Computed values

Crystal  Symmetry  System  Functional  Remark  Result  lab value
zinc-blende CdTe  F-43m  at 1 GPa  GGA-PBE  -  calculated band gap 0.69 eV  CdTe (cubic, F-43m) at ambient pressure: band gap 1.44 eV (direct)
rhombohedral ordered In0.4Ga0.6P  R3m  -  GGA-PBEsol  -  volume 22.2 Å³/atom  -
orthorhombic Pd2Si  Pnnm  -  AM05  doubtful: it includes the strain energy of another functional's geometry  formation energy -0.49 eV/atom  Pd2Si (P-62m): formation enthalpy -240 kJ/mol (298 K)
hexagonal TiAs  P63/mmc  -  MS2  -  density of states within about 0.2 eV of the Fermi level 0.407 states/eV per atom  -
trigonal ScInAl2O6  P-3m1  -  GGA-PBEsol  -  volume 10.6 Å³/atom  -
monoclinic ordered Sc0.375Al0.625N  Cm  -  PET-OMat-S (machine-learned potential)  -  formation energy -1.48 eV/atom  -
trigonal ordered Ge0.0625Si0.9375  P3m1  [0001]–[11-20] shear strain: +3.6%  GFN1-xTB (tight binding)  doubtful: the gap is so narrow that the bands may be inverted  electron effective mass 0.33 m_e  -
tetragonal Ca3BN3  P4/mmm  under uniaxial strain of +2.25% in the [100] direction, other dimensions fixed  HSE06@PBE  -  calculated band gap 1.53 eV  -
hexagonal LiO  -  -  GGA-PBE  -  lowest optical phonon at the zone centre (negative if imaginary) 127.5 cm⁻¹; mean electronic relative permittivity 3.161; long-wavelength refractive index (mean over directions) 1.778; birefringence (extraordinary less ordinary index) 0.335  -
rhombohedral Hf3SSe5  R3  -  DFT-LDA  -  calculated smallest direct gap 1.153 eV  -
wolframite-type FeWO4  -  under uniaxial strain of +1.6% in the [001] direction, other dimensions fixed  PET-OMat-S (machine-learned potential)  -  energy relative to the unstrained cell 2.267 meV/atom; uniaxial stress, positive in tension 3.769 GPa  -
Ba3Ti2SnO9  Amm2  +0.8% uniaxial strain along [001]  GGA-PBE  -  lattice constant a 4.070 Å; lattice constant b 17.30 Å; lattice constant c 5.815 Å; density 6.249 g/cm³; mean distance to the nearest neighbour 2.148 Å; shortest distance from Ti to its first shell of neighbours 1.918 Å  -
hexagonal CrNbAs2Cl2  P-6m2  -  rev-vdW-DF2  -  density of states within about 0.4 eV of the Fermi level 0.377 states/eV per atom  -
orthorhombic NbW3Se8  Imm2  -  GGA-PBE  doubtful  density of states within about 0.4 eV of the Fermi level 0.266 states/eV per atom  -
tetragonal SrSbP  P4/nmm  +1.6% (001) biaxial strain  PBE+D3  -  volume 30.0 Å³/atom  -
Bi4AsO4I  C2/m  +1.5% uniaxial strain along [001]  SevenNet-0 (machine-learned potential)  -  volume 20.8 Å³/atom  -
rhombohedral ordered Mg0.5Cd0.5Te  R3m  -3% (0001) biaxial strain  GGA-PBEsol  -  lowest optical phonon at the zone centre (negative if imaginary) 28.85 cm⁻¹  -
rutile NbO2  P42/mnm  -  SCAN  -  density of states within about 0.2 eV of the Fermi level 0.483 states/eV per atom  -
orthorhombic Co2ZrSnH6  Amm2  -0.8% (001) biaxial strain  GGA-PBEsol  -  volume 8.4 Å³/atom  -
monoclinic NbW3S7Se  Pm  -1% axial strain in the [100] direction  GFN1-xTB (tight binding)  -  volume 16.9 Å³/atom  -
trigonal Cd2ZnSe3  P3m1  -  DFT-LDA  -  elastic constant C33 103.2 GPa; elastic constant C44 16.85 GPa; Poisson's ratio (Hill average) 0.352; longitudinal speed of sound in a polycrystal 3.876 km/s; transverse speed of sound in a polycrystal 1.851 km/s; elastic Debye temperature 210.5 K  -
hexagonal KCoNiIn9  P-6m2  -2.4% (10-10) biaxial strain  GGA-PBEsol  -  energy relative to the unstrained cell 8.872 meV/atom; mean in-plane stress, positive in tension -2.451 GPa  -
BiSbSeTe2  -  two-dimensional (2D) nanosheet, +1.6% in-plane uniaxial strain perpendicular to the shortest lattice vector  MACE-MPA-0 (machine-learned potential)  without LO-TO splitting  highest zone-center phonon 190 cm-1  -
trigonal CaZnO2  P3m1  -3% (11-20) biaxial strain  MACE-MPA-0 (machine-learned potential)  -  energy relative to the unstrained cell 6.808 meV/atom; mean in-plane stress, positive in tension -2.132 GPa  -